Calculated properties

Compound  System  Method  Remark  Initial-state O 1s binding-energy shift (relative to its element's mean in the defect-free film) [eV]  Initial-state O 1s binding-energy shift (relative to the same atom without the defect) [eV]
amorphous InGaZnO4  O atom (bonded to 1 Ga and 2 Zn; 2.85 Å from the defect) at an O vacancy holding one H (charge +1; as H on metal; the missing O was bonded to 2 Ga and 1 Zn; nearest metals Ga at 1.8 Å, Zn at 2.0 Å, Ga at 2.8 Å, In at 2.9 Å and In at 3.4 Å)  r²SCAN  not checked against measurements; a learned potential made the glass; includes a lasting rearrangement of the glass; without the cell's charged background, about 0.2 eV higher per unit of positive charge; with the core hole its sign may differ  -0.68  -0.01